{"compound": "CoVSe4", "space_group": "Cmmm", "system": "at 2.5 GPa", "method": "DFT-LDA", "longest Se–neighbour distance in the first coordination sphere [Å]": 2.388, "ΔV/V [%]": -2.117}
{"compound": "ordered ZnS0.25Se0.75", "space_group": "#25", "system": "P = 4 GPa", "method": "rev-vdW-DF2", "longest Se–neighbour distance in the first coordination sphere [Å]": 2.583, "ΔV/V [%]": -8.925}
{"compound": "ZrSnSe4", "space_group": "#10", "system": "(100) plane strained biaxially by -1.5%", "method": "PBE+D3(BJ)", "longest Se–neighbour distance in the first coordination sphere [Å]": 2.786, "lattice strain Δd/d0 of the (100) planes [%]": 1.478}
{"compound": "ZrPtSe4", "space_group": "#10", "system": "P = 6 GPa", "method": "PBE+D3(BJ)", "longest Se–neighbour distance in the first coordination sphere [Å]": 2.658, "ΔV/V [%]": -10.80}
{"compound": "ordered InSe0.5S0.5", "space_group": "#6", "system": "uniaxial [100] strain of -3%", "method": "PBE+D3(BJ)", "longest Se–neighbour distance in the first coordination sphere [Å]": 2.645, "mean lateral strain ε_lat [%]": 0.859}
{"compound": "TlAg3Se2", "space_group": "#12", "system": "(001) plane strained biaxially by -2.4%", "method": "r²SCAN", "longest Se–neighbour distance in the first coordination sphere [Å]": 2.782, "lattice strain Δd/d0 of the (001) planes [%]": 3.789}
{"compound": "ordered MoSe1.5Te0.5", "space_group": "#25", "system": "(010) plane strained biaxially by -2.25%", "method": "PBE+D3(BJ)", "longest Se–neighbour distance in the first coordination sphere [Å]": 2.527, "lattice strain Δd/d0 of the (010) planes [%]": 1.051}
{"compound": "copper(II) diselenite", "space_group": "#15", "system": "(010) plane strained biaxially by -1.5%", "method": "r²SCAN+D3(BJ)", "remark": "not the ground state", "longest Se–neighbour distance in the first coordination sphere [Å]": 1.833, "lattice strain Δd/d0 of the (010) planes [%]": 1.276}